With DD-RSH-CAM, we obtain for As_Se in ordered Mg0.125Zn0.875Se in F-43m (an ordered alloy, on the 16e site with 4 Zn neighbours at a mean 2.47 Å) an As–Se nearest-neighbour bond length for charge +3 of 2.43 Å, an As displacement from the ideal lattice site, charge state +3 of 1.45 Å, an As–Zn nearest-neighbour bond length for charge +1 of 2.41 Å, an As displacement from the ideal lattice site, charge state +1 of 0.74 Å, an As–Zn nearest-neighbour bond length for charge 0 of 2.43 Å and an As displacement from the ideal lattice site, charge state 0 of 0.09 Å.